Computed values

DFT-r2SCAN predicts that hexagonal Zr3GeN2 [P63/mmc] has a modulus of the nitrogen nuclear quadrupole coupling e²Qq/h of 0.115 MHz and a highest-frequency N NQR line of 0.086 MHz.
DFT-r2SCAN predicts that tetragonal Ti2MnIr2AgAl2 [P-4m2] has a modulus of the manganese nuclear quadrupole coupling e²Qq/h of 7.43 MHz, a highest-frequency Mn NQR line of 2.23 MHz, an EFG Vzz (Ag) of 1.60 ×10²¹ V/m², an electric field gradient asymmetry η at the silver nucleus of 0.00, an EFG Vzz (Al) of -0.57 ×10²¹ V/m² and an electric field gradient asymmetry η at the aluminum nucleus of 0.32.
DFT-r2SCAN gives cubic MnTa4Se8 [F-43m] a modulus of the tantalum nuclear quadrupole coupling e²Qq/h of 173 MHz and a highest-frequency Ta NQR line of 37.1 MHz.
r²SCAN+rVV10 gives hexagonal BaCaSe2 [P63/mmc] a modulus of the calcium nuclear quadrupole coupling e²Qq/h of 0.427 MHz, a highest-frequency Ca NQR line of 0.092 MHz, an EFG Vzz (Se) of -0.93 ×10²¹ V/m² and an electric field gradient asymmetry η at the selenium nucleus of 0.00.
r²SCAN+rVV10 predicts that triclinic C10H11Br2CuNO5S [P-1] has a modulus of the copper nuclear quadrupole coupling e²Qq/h of 49.6 MHz, a highest-frequency Cu NQR line of 25.2 MHz, an EFG Vzz (S) of -3.45 ×10²¹ V/m², an electric field gradient asymmetry η at the sulfur nucleus of 0.95, a modulus of the sulfur nuclear quadrupole coupling e²Qq/h of 5.78 MHz and a highest-frequency S NQR line of 3.30 MHz.
r²SCAN+U gives rhombohedral Rb2Ni3RhF12 [R-3m] a modulus of the nickel nuclear quadrupole coupling e²Qq/h of 11.4 MHz, a highest-frequency Ni NQR line of 5.75 MHz, an EFG Vzz (Rh) of -4.77 ×10²¹ V/m² and an electric field gradient asymmetry η at the rhodium nucleus of 0.00.
DFT-r2SCAN gives tetragonal TiVMnCo [P4mm] a modulus of the vanadium nuclear quadrupole coupling e²Qq/h of 1.20 MHz, a highest-frequency V NQR line of 0.257 MHz, an EFG Vzz (Mn) of 0.75 ×10²¹ V/m², an electric field gradient asymmetry η at the manganese nucleus of 0.00, a modulus of the manganese nuclear quadrupole coupling e²Qq/h of 5.97 MHz and a highest-frequency Mn NQR line of 1.79 MHz.
DFT-r2SCAN predicts that monoclinic SrNiUS4 [P21/m] has a modulus of the nickel nuclear quadrupole coupling e²Qq/h of 29.1 MHz and a highest-frequency Ni NQR line of 14.7 MHz.
DFT-r2SCAN predicts that orthorhombic TiCoZn [Cmcm] has a modulus of the cobalt nuclear quadrupole coupling e²Qq/h of 6.42 MHz, a highest-frequency Co NQR line of 1.38 MHz, an EFG Vzz (Zn) of 7.59 ×10²¹ V/m², an electric field gradient asymmetry η at the zinc nucleus of 0.31, a modulus of the zinc nuclear quadrupole coupling e²Qq/h of 22.4 MHz and a highest-frequency Zn NQR line of 6.59 MHz.
DFT-r2SCAN predicts that cubic La12Co6Ag [Im-3] has a modulus of the cobalt nuclear quadrupole coupling e²Qq/h of 36.0 MHz and a highest-frequency Co NQR line of 7.69 MHz.
DFT-r2SCAN gives hexagonal Mg2ZrZn6 [P6/mmm] a modulus of the zirconium nuclear quadrupole coupling e²Qq/h of 8.66 MHz, a highest-frequency Zr NQR line of 2.60 MHz, an EFG Vzz (Zn) of -6.40 ×10²¹ V/m², an electric field gradient asymmetry η at the zinc nucleus of 0.56, a modulus of the zinc nuclear quadrupole coupling e²Qq/h of 18.9 MHz and a highest-frequency Zn NQR line of 5.37 MHz.
DFT-r2SCAN predicts that La2Ru2Zn [C2/c] has a modulus of the ruthenium nuclear quadrupole coupling e²Qq/h of 143 MHz, a highest-frequency Ru NQR line of 38.7 MHz, an EFG Vzz (Zn) of -6.97 ×10²¹ V/m², an electric field gradient asymmetry η at the zinc nucleus of 0.82, a modulus of the zinc nuclear quadrupole coupling e²Qq/h of 20.6 MHz and a highest-frequency Zn NQR line of 5.60 MHz.